## molybdenum impurity at the (10-13)[1-210] symmetric tilt boundary in hexagonal close-packed ruthenium, one Ru atom replaced by solute per 0.67 nm² of GB, 2.6 Å from the boundary plane
r2SCAN results
remark: this method missed its lab check
impurity segregation energy with respect to the substitutional position in bulk Ru (negative = attractive): -0.01 eV